[HISS] orthorhombic La5Ge2Sb (Fmmm, no. 69): DOS within ~0.4 eV of E_F = 0.945 states/eV per atom
[HSEsol] RuIr3 (P4/mmm), Cu substituting for Ir (next to 8 Ir and 4 Ru), 1 in 24: DOS within ~0.4 eV of E_F = 0.721 states/eV per atom
[HISS] tetragonal CuO (P42/mmc, no. 131), arsenic-on-copper substitution, 1/16 substitution (remark: doubtful: the cells may differ in a second way, such as a distortion that only some of them made, so their differences needn't come from the stated change): DOS within ~0.4 eV of E_F = 0.287 states/eV per atom
[DFT-PBEsol] trigonal Sn3PtRh2La3 (P31m, no. 157), neutral antisite tin on the rhodium sublattice, 27-atom host supercell: DOS within ~0.4 eV of E_F = 0.399 states/eV per atom
[DFT-r2SCAN] B1 TiC, cerium-on-titanium substitution, 1/16 substitution: DOS within ~0.4 eV of E_F = 0.169 states/eV per atom
[r²SCAN+SOC] tetragonal Al2YLa (P4/mmm, no. 123), germanium-on-aluminum substitution, 1/16 substitution: DOS within ~0.4 eV of E_F = 0.464 states/eV per atom
[HSE12s+SOC] monoclinic Mo3Ti2Si4 (P21/c, no. 14): DOS within ~0.4 eV of E_F = 0.513 states/eV per atom
[HISS] hexagonal AlZnNb4C2 (P-6m2, no. 187): DOS within ~0.4 eV of E_F = 0.347 states/eV per atom
[HSE12] cubic ZnMgSr2 (Fm-3m, no. 225): DOS within ~0.4 eV of E_F = 0.654 states/eV per atom
[PBEsol+D3(BJ)] tetragonal Cu2Au (I4/mmm, no. 139): DOS within ~0.4 eV of E_F = 0.299 states/eV per atom
[AM05] MnCoB2 (Pmc21): DOS within ~0.4 eV of E_F = 0.750 states/eV per atom, degree of spin polarisation around E_F = -27.14 %, highest spin magnetic moment among all atomic sites = 1.488 μ_B
[SCAN] L12 Co3Ta, rhenium-on-tantalum substitution, 1/8 substitution: DOS within ~0.4 eV of E_F = 0.745 states/eV per atom
[rev-vdW-DF2] tetragonal SnAg4Ba2Ge3 (P-4m2, no. 115): DOS within ~0.4 eV of E_F = 0.481 states/eV per atom
[BEEF-vdW] tetragonal NiCoCa2N2 (P42/mnm, no. 136), phosphorus-on-nitrogen substitution, 1/8 substitution: DOS within ~0.4 eV of E_F = 0.523 states/eV per atom, degree of spin polarisation around E_F = 1.47 %, total spin moment m_s of the cell = 3.367 μ_B, highest spin magnetic moment among all atomic sites = 1.228 μ_B
[DFT-HSE06] cubic CuIrMo6 (Pm-3, no. 200), neutral molybdenum vacancy defect, 32-atom host supercell: DOS within ~0.4 eV of E_F = 0.739 states/eV per atom
[DFT-PBEsol] orthorhombic CuPtLa2Mg4 (Amm2, no. 38), neutral antisite lanthanum on the magnesium sublattice (next to 2 Cu, 5 La, 4 Mg and 1 Pt), 32-atom host supercell: DOS within ~0.4 eV of E_F = 0.672 states/eV per atom